AlB3N2P2 [Imm2] by PET-OMat-S+D3(BJ) (machine-learned potential) -> formation energy -0.23 eV per atom
BiGeSbTe4 [I-4m2, tetragonal] by PET-OMat-S (machine-learned potential) -> formation energy -0.03 eV per atom
NbZr2VSi4 [Pmmm, orthorhombic] by PET-MAD-S 1.6 (machine-learned potential) -> formation energy -0.35 eV per atom
CoFeLi2O4 [C2/m, monoclinic] by AM05 (remark: doubtful: it includes the strain energy of another functional's geometry) -> formation energy -1.59 eV per atom
VAuO2 [R-3m, rhombohedral], ferromagnetic by r2SCAN meta-GGA (remark: doubtful: it includes the strain energy of another functional's geometry) -> formation energy -1.73 eV per atom
Cd4TeSe2S [P-42m, tetragonal] by DFT (PBEsol) -> formation energy -0.51 eV per atom
ScInO3 [I4/mcm] by DFT (PBE) (remark: doubtful: it includes the strain energy of another functional's geometry) -> formation energy -1.92 eV per atom
MgSiO3 [R32, rhombohedral] by MACE-MPA-0+D3(BJ) (machine-learned potential) -> formation energy -2.87 eV per atom; vs experiment: MgSiO3 (enstatite, Pbca): formation enthalpy = -1549 kJ/mol, or -3.2109 eV/atom (298 K)